Computed values

formula; case; theory; QTAIM (Bader) charge of the reacting Ti atom at the transition state [e]; QTAIM (Bader) charge of the reacting H atom at the transition state [e]
hydroxylated anatase TiO2(001) surface with a terminal OH density of 4.7 nm⁻²; "reaction O-H* + O-Ti(OH)3* → (O)2Ti(OH)2* + H2O (condensation; following O-H* + TiCl4 → O-TiCl3* + HCl and then O-TiCl3* + H2O → O-TiCl2(OH)* + HCl and then O-TiCl2(OH)* + H2O → O-TiCl(OH)2* + HCl and then O-TiCl(OH)2* + H2O → O-Ti(OH)3* + HCl; the grafted Ti is bonded to two O of the surface), 1.28 nm² supercell"; r2SCAN+rVV10; 2.31; 0.65